| Crystal | Symmetry | Functional | Calculated band gap [eV] |
|---|---|---|---|
| PdNiInSb | P4mm | M06-SX | 0.00 |